DFT-LDA run on InVS2Se2 (P3m1), on the lattice of BiVS2Se2 finished: magnetic moment = 0.1 μB/atom
WC run on IrCo2Ni (P-6m2), on the lattice of FeCo2Ni finished: magnetic moment = 1.1 μB/atom
PBE+U run on Sr3NbV2O9 (P1) finished: magnetic moment = 0.2 μB/atom
DFT (PBEsol) run on CaMnSSe (Cm), +1.6% uniaxial strain along [100] finished: magnetic moment = 0.0 μB/atom
PBE+U run on clinopyroxene CaCoSi2O6, spins ferromagnetic finished: magnetic moment = 0.3 μB/atom
DFT (PBEsol) run on NiCr2O4 (Fd-3m), +1.5% biaxial strain in the (001) plane finished: magnetic moment = 0.6 μB/atom [experimental value: unstrained NiCr2O4 (spinel, Fd-3m): saturation moment per atom = 0.0471 μB (4 K)]
DFT (PBEsol) run on iron mononitride (I4/mmm) finished: magnetic moment = 0.0 μB/atom
AM05 run on La2MnSnO6 (C2/m) finished: magnetic moment = 0.5 μB/atom
DFT (PBEsol) run on Mn2ZnAl (P4/mmm), +0.8% uniaxial strain along [001] finished: magnetic moment = 1.3 μB/atom
DFT-LDA run on MnNiS2 (R3m) (remark: not the ground state) finished: magnetic moment = 0.5 μB/atom
DFT (PBE) run on NbMn2Al (Fm-3m), -0.5% biaxial strain in the (001) plane finished: magnetic moment = 0.5 μB/atom
DFT-LDA run on Fe3Co2Pd2 (R3m), -3.6% uniaxial strain along [0001], other dimensions held finished: magnetic moment = 1.3 μB/atom